1. HfTiMn2 in P4/mmm: r2SCAN Hf magnetic moment -0.43 Bohr magnetons, Ti magnetic moment -1.19 Bohr magnetons, Mn magnetic moment 3.04 Bohr magnetons
2. Cs3SrCr2Br9 in P-3m1, #164: r2SCAN+U+rVV10 Cr magnetic moment 3.68 Bohr magnetons
3. Ba3Ac2PuN6 in C2/m, #12: r2SCAN Pu magnetic moment 2.34 Bohr magnetons
4. Ta5Mn6Al in Immm, #71: r2SCAN Al magnetic moment -0.03 Bohr magnetons